First-principles data

C10H10Br6N2O2U [P-1] was studied in r²SCAN+rVV10, where its electrons per atom (filled shells, N 2p) equals 3.5, its band centre from the valence band top (filled shells, N 2p) equals -6.98 eV, its electrons per atom (filled shells, H 1s) equals 0.6, its band centre from the valence band top (filled shells, H 1s) equals -6.33 eV, its electrons per atom (filled shells, U 6d) equals 1.9 and its band centre from the valence band top (filled shells, U 6d) equals -2.57 eV. Within r2SCAN, RuCo2Mo [P4/mmm] is found to have a quadrupole coupling size (Co) of 11.2 MHz, a highest NQR line (Co) of 2.21 MHz, a field gradient Vzz (Ru) of -0.52 ×10²¹ V/m², a field gradient's asymmetry (Ru) of 0.00, a quadrupole coupling size (Ru) of 5.77 MHz and a highest NQR line (Ru) of 1.73 MHz.